Sn₃Co₂ (P6₃/mmc) / WC (remark: doubtful: it includes the strain energy of another functional's geometry) / formation enthalpy: 0.00 eV per atom
Pt₂BaGe (P6₃/mmc) / HSE06 hybrid DFT / volume per atom: 23.6 Å³/atom
CdRh2Se4 (C2/m) / SevenNet-l3i5 (machine-learned potential) / VRH shear modulus G: 15.60 GPa / E_Hill: 42.84 GPa / Poisson's ratio from the Hill-averaged bulk and shear moduli: 0.373 / polycrystalline P-wave velocity: 3.359 km s⁻¹ / transverse sound velocity vt of the polycrystalline aggregate: 1.510 km s⁻¹ / elastic-constant Debye temperature TD: 181.0 K
Li₃SeH (Pm3̄m), (111) in-plane biaxial strain of +0.5% / r2SCAN meta-GGA / volume per atom: 12.1 Å³/atom
InW₃ (P4/mmm) / HSE06 hybrid DFT / formation enthalpy: 0.50 eV per atom
TaTi₃C₃ (Cmcm), (010) in-plane biaxial strain of -1.6% / HSE06 hybrid DFT / theoretical band gap: 0.00 eV
PbAg₂SiO₄ (I4̄), under an applied pressure of 8 GPa / HSE06 hybrid DFT / theoretical band gap: 2.50 eV
C₂₀H₁₈ (C2), under an applied pressure of 3 GPa / r2SCAN+D3(BJ) / longest C–neighbour distance in the first coordination sphere: 1.499 Å / relative volume change: -14.64 %